DFT results

crystal; space group; case; method; remark; substitutional energy [eV]
BiGaO₂S; P4mm; Te atom occupying a S lattice site (Te_{S}), sublattice concentration 1/6; PBEsol; -; 1.60
Pb2Sn2Se3Te; Pmmm; Bi substituting for Sn, 1 in 8; LDA; doubtful: it includes the strain energy of another functional's geometry; 0.56
Heusler ScPd2Sn; Fm-3m; W substituting for Sc, 1 in 8; LDA; doubtful: it includes the strain energy of another functional's geometry; 4.03
BaCa₃Al₈; Cm; Zn atom occupying an Al lattice site (Zn_{Al}) (site 2 of 4), sublattice concentration 1/24; SG4; doubtful: it includes the strain energy of another functional's geometry; 0.17